r²SCAN run on diffusion of the interstitial C along the (110) twin boundary in MnP-type NiSi (remark: not checked against measurements) finished: E_seg relative to the same defect in bulk NiSi (negative = bound) = -0.74 eV